- Cs2RbTlCl4 [I4/mmm, #139], uniaxial strain ε = +1% along [001]: DFT (r2SCAN) volume 39.3 Å³/atom
- MgHfRuPt [F-43m]: DFT (LDA) volume 15.5 Å³/atom
- TiRhSn [P63/mmc, #194], in the TiRhGe lattice: DFT (LDA) theoretical band gap 0.00 eV
- GeHf2SiSb2 [P-4m2], on the lattice of GeNb2SiSb2: hybrid DFT (HSE06) theoretical band gap 0.00 eV
- ScMnPb [P63/mmc, #194]: PBEsol+SOC net moment 0.95 μB/atom
- Ga2NP [Pmm2, #25]: DFT (PBEsol) energy of formation -0.31 eV/atom
- NbPdPt [I4mm, #107]: r2SCAN+rVV10 density of states within about 0.2 eV of the Fermi level 0.471 states/eV per atom, mean Fermi velocity 4.570 10⁵ m/s
- Ga5PAs2Sb2 [Imm2]: r2SCANh volume 24.3 Å³/atom
- hafnium orthosilicate [I-4m2, #119]: DFT (PBEsol) energy of formation -2.98 eV/atom; vs lab value: HfSiO4 (hafnon (zircon structure), I41/amd): formation enthalpy = -2050.6 kJ/mol (298 K, drop solution calorimetry)
- AlHfTaO6 [P42nm, #102]: r2SCAN+D3(BJ)-ATM (remark: without LO-TO splitting) top optical phonon 856 cm-1
- RuZr [R-3m, #166]: MS2 theoretical band gap 0.00 eV
- BeHg2ZnS4 [P3m1]: PET-OMAD-S (machine-learned potential) volume 20.7 Å³/atom
- In2Ga2S3Te [Cm, #8]: SevenNet-0+D3(BJ) (machine-learned potential) shear modulus (Hill average) 13.61 GPa, Young's modulus (Hill average) 35.54 GPa, highest zone-centre vibration of the computed cell 302.2 cm⁻¹, Poisson's ratio (Hill average) 0.306
- NiAuTe [F-43m, #216]: DFT (PBEsol) energy of formation -0.03 eV/atom
- YZrN2 [C2/m, #12]: hybrid DFT (HSE06) volume 13.0 Å³/atom
- LaAgZnIn [F-43m, #216]: WC density of states within about 0.2 eV of the Fermi level 0.411 states/eV per atom, mean Fermi velocity 7.620 10⁵ m/s